DFT results

DFT (r2SCAN) run on MoRh6Ga (space group P4/mmm) finished: formation enthalpy = -0.33 eV/atom
vdW-DF2 run on Ruddlesden–Popper Sr3Ti2O7 (space group I4/mmm) (remark: doubtful: it includes the strain energy of another functional's geometry) finished: formation enthalpy = -3.45 eV/atom
vdW-DF3-opt1 run on IrSi3Y (space group I4mm, #107) finished: formation enthalpy = -0.79 eV/atom
DFT (PBEsol) run on Al3NbRu4 (space group I4/mmm, #139) finished: formation enthalpy = -0.64 eV/atom
PET-OMat-S (machine-learned potential) run on Ru2Hf2C3 (space group C2/m) finished: formation enthalpy = -0.40 eV/atom
DFT (PBEsol) run on Pu2InSi (space group P4/mmm) (remark: not the ground state) finished: formation enthalpy = -0.39 eV/atom
r2SCAN+D3(BJ) run on Se5TeV3 (space group Cm, #8) (remark: doubtful: a missing or small moment may come from starting with too little spin, or none) finished: formation enthalpy = -0.74 eV/atom
DFT (PBE) run on Cr3Ga2Y (space group P6/mmm, #191) finished: formation enthalpy = 0.01 eV/atom
r2SCAN+D3(BJ) run on Pd5Ti2Zr (space group Imm2, #44) finished: formation enthalpy = -0.68 eV/atom
DFT (PBEsol) run on GaNb6Sn (space group Pm-3, #200) finished: formation enthalpy = -0.20 eV/atom
r2SCAN+D3(BJ) run on Al2GeMgO6 (space group P-3m1, #164) finished: formation enthalpy = -2.73 eV/atom
WC run on TiMnFe2Ir2Al2 (space group P-4m2) finished: formation enthalpy = -0.54 eV/atom